Simulation summary

BaSrNiVO6 (space group No. 216) / PBEsol+DMFT / largest long-lived d-shell local moment in the paramagnetic state 0.854 μ_B / highest instantaneous on-site magnetic moment of the d electrons 1.434 μ_B / QP mass enhancement 2.615
LaRhAl4Si2 (lanthanum rhodium aluminum silicide) (space group No. 123) / HSE06 / bulk modulus B0 108 GPa
NbPb2S5Se (space group No. 156), constrained to the NbSn2S5Se lattice / r2SCAN+rVV10 / DOS within ~0.2 eV of EF 0.307 states/eV per atom
MnP-type MoAs, ε_biax = +1% in the (001) plane / HSE06 / theoretical band gap Eg 0.0 eV